compound	symmetry	case	functional	result
W3Tc	Pm-3n	-	DFT-r2SCAN	density 17.23 g/cm³; energy above competing phases 62 meV/atom; cohesive energy 7.48 eV/atom; states at Fermi level 0.87 per eV per atom
TaNbS	P4/nmm	-	DFT-r2SCAN	density 9.79 g/cm³; energy above competing phases 8 meV/atom; cohesive energy 6.55 eV/atom; states at Fermi level 0.64 per eV per atom
OsAlSi	P213	no spin	DFT-PBE	density 8.19 g/cm³; cohesive energy 5.28 eV/atom; states at Fermi level 0.46 per eV per atom
βII-lithium iron silicate	-	-	DFT-PBE	density 3.18 g/cm³; energy above competing phases 61 meV/atom; cohesive energy 5.26 eV/atom